- monoclinic Cd₃ZnSe₃Te (space group Pm, monoclinic): evGW0@r2SCAN calculated lowest direct band-gap energy E_dir 1.755 eV
- stannite-type Ag₂ZnGeS₄: r2SCANh calculated lowest direct band-gap energy E_dir 1.699 eV [experiment: band gap = 2.5 eV (tetragonal)]
- Mg2Cd3S2Se3 (space group R3m), on the lattice of Mg2Zn3S2Se3: HISS calculated lowest direct band-gap energy E_dir 2.751 eV
- AlAs, 6 GPa: GW (G0W0 from PBE) calculated lowest direct band-gap energy E_dir 3.585 eV [experiment: AlAs (zincblende, F-43m) at ambient pressure: smallest direct gap = 3.14 eV (300 K, transmission)]
- monoclinic Bi₂Sn₂O₇ (space group C2/m, monoclinic), 12 GPa: HSE calculated lowest direct band-gap energy E_dir 2.745 eV
- monoclinic Ca₂CN₂I₂ (space group C2/m, monoclinic): HSE calculated lowest direct band-gap energy E_dir 5.046 eV
- orthorhombic BaGa₂Se₂Te₂ (space group Cccm, orthorhombic): HSE calculated lowest direct band-gap energy E_dir 1.952 eV, directionally averaged hole effective mass (harmonic mean) 0.628 m₀, Hill shear modulus 14.24 GPa, Hill Young's modulus EH 35.82 GPa, Poisson's ratio νH in the Hill approximation 0.258, longitudinal sound velocity vl (polycrystalline) 2.969 km s⁻¹
- tetragonal ordered Rb₀.₅K₁.₅S (space group P4̄m2, tetragonal), fixed CsK₃S₂ cell: DD-RSH-CAM calculated lowest direct band-gap energy E_dir 4.311 eV
- trigonal InAl₂NP₂ (space group P3m1, trigonal), 8 GPa: MN15-L calculated lowest direct band-gap energy E_dir 0.631 eV
- orthorhombic Mg₂AsN₃ (space group Cmc2₁, orthorhombic): LDA calculated lowest direct band-gap energy E_dir 2.897 eV
- orthorhombic BaCu₂HfTe₄ (space group I222, orthorhombic): HSE calculated lowest direct band-gap energy E_dir 1.937 eV
- rhombohedral Be₂Mg₂Se₃Te (space group R3m, rhombohedral): HSE calculated lowest direct band-gap energy E_dir 1.998 eV, directionally averaged hole effective mass (harmonic mean) 0.404 m₀